freestanding (111)-oriented monoclinic ZrO2 (P21/c) thin film with a thickness of 5 cation layers, with 2 H2O taken up on each face per 49 Å² cell by LDA on r2SCAN+rVV10 geometries (remark: not checked against measurements; sensitive to the arrangement of H) -> abs(E_vac(top face) − E_vac(bottom face)) 0.00 eV
a free-standing (111) film of 5 cation layers cut from monoclinic (P21/c) Hf0.5Zr0.5O2, Hf and Zr in alternate planes, with 3 H2O taken up on each face per 49 Å² cell by LDA on r2SCAN+rVV10 geometries (remark: not checked against measurements; sensitive to the arrangement of H) -> abs(E_vac(top face) − E_vac(bottom face)) 0.04 eV
isolated slab with 6 metal-atom layers built from bulk P42/nmc HfO2 in the (110) orientation, indexed on a 3.6 × 3.6 × 5.2 Å cell, with 2 HCl taken up on each face per 26 Å² cell by r2SCAN on r2SCAN+rVV10 geometries (remark: not checked against measurements; it may have no barrier to the lower form; sensitive to the arrangement of H; only metastable) -> abs(E_vac(top face) − E_vac(bottom face)) 0.01 eV
unsupported (001) thin film of I41/amd anatase TiO2 with a thickness of 6 metal-atom layers, 2×2 cell, with 6 HF taken up on each face per 57 Å² cell by PBEsol on r2SCAN+rVV10 geometries (remark: not checked against measurements; some molecules are loosely bound and turn easily; sensitive to the arrangement of H) -> abs(E_vac(top face) − E_vac(bottom face)) 0.00 eV